First-principles data

crystal; symmetry; system; method; remark; m_h* (harmonic average over directions) [mₑ]
MnLiKO2; C2/m; ferromagnetic; HISS; doubtful; 1.456